Simulation summary

Q: What does r2SCAN give for N on O's site next to a vacancy of Zn in wurtzite ZnO (P63mc) (charge -2, Cs symmetry, local vibrational mode: the highest of 3) (remark: its lab check passed, but had no case like this)?
A: The isotope shift of the harmonic wavenumber (¹⁵N in place of ¹⁴N at the defect's N) is -19.1 cm-1.